Calculated properties

Calculations on BiInSb$_{2}$Te$_{6}$ in Imm2 (+3.6% shear strain between [001] and [010]) with DFT-r2SCAN yield a density of states within about 0.2 eV of the Fermi level of 0.438 states/eV per atom, an energy relative to the unstrained cell of 0.207 meV/atom and a shear stress of 0.085 GPa. With revTPSS, we obtain for MgPtGa in P-6m2 (remark: doubtful: the cell isn't fully relaxed) a density of states within about 0.2 eV of the Fermi level of 0.329 states/eV per atom, a mean Fermi velocity of 7.428 10⁵ m/s and an energy relative to the I4mm structure of -15.10 meV/atom. With DFT-PBEsol, we obtain for Sc$_{4}$IrCoNi$_{2}$ in R-3m a density of states within about 0.2 eV of the Fermi level of 0.616 states/eV per atom. With DFT-HSE06, we obtain for Au$_{8}$Ag in I4/mmm (-0.5% uniaxial strain along [110]) a density of states within about 0.2 eV of the Fermi level of 0.233 states/eV per atom. With DFT-HSE06, we obtain for Co$_{4}$Fe$_{3}$Ni in P-4m2 (at 3 GPa) a density of states within about 0.2 eV of the Fermi level of 0.347 states/eV per atom, a spin polarisation near the Fermi level of -48.64 % and a largest spin moment on one atom of 3.101 μB. Calculations on Mg$_{5}$NiIn in P4/mmm with DFT-PBEsol yield a density of states within about 0.2 eV of the Fermi level of 0.397 states/eV per atom, a shear modulus (Hill average) of 30.47 GPa, a Young's modulus (Hill average) of 76.25 GPa, an elastic constant C11 of 89.17 GPa, an elastic constant C12 of 26.70 GPa and an elastic constant C13 of 38.51 GPa. Calculations on Pt$_{4}$Ag$_{3}$Sn in I4/mmm with SG4 yield a density of states within about 0.2 eV of the Fermi level of 0.344 states/eV per atom. With DFT-PBEsol, we obtain for Mn$_{5}$Fe$_{2}$Co$_{3}$ in P4/mmm (+2% biaxial strain in the (100) plane) (remark: doubtful: the average over energy may be far from the value at the Fermi level itself, and can even change the other way) a density of states within about 0.2 eV of the Fermi level of 0.976 states/eV per atom. With HSE12, we obtain for Y$_{2}$MgAl in P4/mmm a density of states within about 0.2 eV of the Fermi level of 0.296 states/eV per atom and a mean Fermi velocity of 6.294 10⁵ m/s. Calculations on Pd$_{5}$PbP in P4/mmm with DFT-r2SCAN yield a density of states within about 0.2 eV of the Fermi level of 0.398 states/eV per atom, a shear modulus (Hill average) of 40.78 GPa, a Young's modulus (Hill average) of 112.5 GPa, an elastic constant C11 of 214.2 GPa, an elastic constant C12 of 163.9 GPa and an elastic constant C13 of 107.4 GPa. With DFT-HSE06, we obtain for Ge$_{7}$Si$_{2}$C in R3m (at 6 GPa) a density of states within about 0.2 eV of the Fermi level of 0.045 states/eV per atom. With DFT-PBEsol, we obtain for RuCo in Pmma (on the lattice of RuIr) a density of states within about 0.2 eV of the Fermi level of 1.425 states/eV per atom, a mean Fermi velocity of 2.628 10⁵ m/s, a spin polarisation near the Fermi level of 6.08 % and a largest spin moment on one atom of 1.265 μB. With mBEEF, we obtain for Sc$_{4}$As$_{2}$SbSe in P2/m (+2.4% biaxial strain in the (001) plane) a density of states within about 0.2 eV of the Fermi level of 0.300 states/eV per atom. Calculations on Ru$_{3}$Pt$_{2}$NiAl$_{2}$ in P4/mmm with DFT-HSE06 yield a density of states within about 0.2 eV of the Fermi level of 0.632 states/eV per atom. Calculations on Rh$_{2}$Ga$_{2}$Sn in P-3m1 with r2SCAN+SOC yield a density of states within about 0.2 eV of the Fermi level of 0.474 states/eV per atom. With DFT-PBEsol, we obtain for La$_{2}$CoPtC in P4/mmm (on the lattice of La2CoAuC) a density of states within about 0.2 eV of the Fermi level of 0.527 states/eV per atom, a shear modulus (Hill average) of 36.17 GPa, a Young's modulus (Hill average) of 96.65 GPa, an elastic constant C11 of 164.7 GPa, an elastic constant C12 of 66.39 GPa and an elastic constant C13 of 36.36 GPa.